DFT results

When tetragonal ZnMoPt₆ (space group P4/mmm) is calculated with HSE12, the computed bandgap energy is 0.00 eV.

When tetragonal MoNiCu₂ (space group P4mm) is calculated with PBEsol, the cell volume per atom is 12.1 Å3/atom.

When cubic CaCu₄In (space group F4̄3m) (uniaxially strained by +1.5% along [001], zero transverse strain) is calculated with HSE03, the computed bandgap energy is 0.00 eV.

We ran PBEsol on tetragonal ZrNiCu (space group I4mm) and found that its lowest optical-branch frequency at the BZ center (negative for an imaginary mode) is 162.0 cm-1.

We ran PET-OMAD-S (machine-learned potential) on orthorhombic ordered Al₀.₄Ga₀.₆N (space group Imm2) (remark: without LO-TO splitting) and found that its ω_max(Γ) is 734 cm-1.

We ran r2SCAN on rhombohedral LiRhSe₂ (space group R3̄m) and found that its hole conductivity effective mass (directional harmonic mean) is 2.043 m_0.

When orthorhombic Cd₂HgZnSe₂S₂ (space group Pmm2) is calculated with Stillinger-Weber (force field), the compression modulus is 64 GPa.

We ran MACE-MPA-0 (machine-learned potential) on trigonal Cs₃ClI₂ (space group P3̄m1) (remark: without LO-TO splitting) and found that its ω_max(Γ) is 100 cm-1.